Simulation summary

1. rock-salt MgO, Au_{i} diffusion, +1 charge state: RPA+ on HSE06's orbitals (remark: this method missed its lab check) migration energy for three-dimensional diffusion 0.35 eV
2. CoPd7 (I4/mmm), (101) surface, ending in half a plane of Co over Pd: r²SCAN surface energy 1.90 J m⁻²
3. CrSnO4 (Cmmm): r²SCAN magnetic moment at the Cr site 1.85 μ_B
4. F6Na2RbTm (R3), Ba_{Rb} defect: r2SCAN with HSE06 band edges (remark: further charges may be stable) number of unpaired electrons (q = +1) 0.00, number of unpaired electrons (q = 0) 1
5. CdMgSe4Zn2 (I-42m), Li_{Mg} defect, in the growth that favours it most: r2SCAN+rVV10 with HSE06 band edges (remark: further charges may be stable) defect formation enthalpy with the Fermi energy at midgap 0.13 eV
6. F3Fe (Pm-3m), (110) face, top layer a half layer of FeF, then 2 F, from the bulk band edges: HSE ionization potential 11.79 eV
7. CdTe2Zn (P-4m2), (100) face, top layer CdTe, then ZnTe and, on the other side, top layer ZnTe, then CdTe: r2SCAN+rVV10 γ_avg 0.39 J m⁻², mean direction-averaged surface stress (tensile positive) 0.3 N/m
8. K3SmAs2S8 (C2/c), (010) surface, ending in K2S2 (out of K3S2) over 2 As, from the bulk band edges: r2SCAN+rVV10 (remark: 4f levels left out) CBM depth below vacuum 2.77 eV
9. Ca2MgO3 (P-3m1), interstitial Mg: r2SCAN with HSE06 band edges (remark: further charges may be stable) number of unpaired electrons (q = +2) 0.00, number of unpaired electrons (q = +1) 1
10. baddeleyite (O2Zr), (O_{i} + Si_{Zr}) complex: r²SCAN metastable transition level ε(0/1-) measured from the VBM 1.99 eV, metastable transition level ε(1-/2-) measured from the VBM 1.06 eV
11. Bi2O9Se3 (P2_1/c), F_{O} defect, site 4e at 0.06 0.05 0.43: r2SCAN with HSE06 band edges transition level ε(1+/0) measured from the VBM 2.54 eV, transition level ε(1+/0) measured down from the CBM 2.23 eV, transition level ε(0/1-) measured from the VBM 2.56 eV, transition level ε(0/1-) measured down from the CBM 2.22 eV
12. Ba2GeTe2Se2 (P21/m), Se vacancy: DD-RSH-CAM (remark: further charges may be stable) transition level ε(2+/0) measured from the VBM 0.68 eV, transition level ε(2+/0) measured down from the CBM 1.25 eV
13. LiGeBO4 (I-4), Be on B's site: r2SCAN with HSE06 band edges (remark: further charges may be stable) zero-phonon line for electron capture in charge state 0 5.09 eV, relaxation energy for electron capture in charge state 0 1.34 eV, average phonon energy for electron capture in charge state 0 79 meV, Huang–Rhys factor S (lower bound, electron capture, q = 0) 17.0, classical barrier height Eb for radiationless electron capture at defect charge 0 2.62 eV, photoluminescence peak energy for radiative recombination of a conduction-band electron with the defect in charge state 0 3.75 eV
14. AlO4V (P-1): r²SCAN E_form -2.86 eV per atom
15. Ca3IrO6 (P2_1/c), neutral V_{Ca} defect, site 2a at 0 0 0, Ca-rich: r²SCAN defect formation energy 8.07 eV
16. Ba2N (R-3m): r2SCAN+rVV10 energy per unit area required to peel a layer from the bulk 49.5 meV Å⁻², E_exfoliation 226 meV/atom, monolayer density of states at the Fermi level 1.04 per eV per atom, monolayer WF 3.23 eV, layer thickness between outermost atomic planes 3.00 angstrom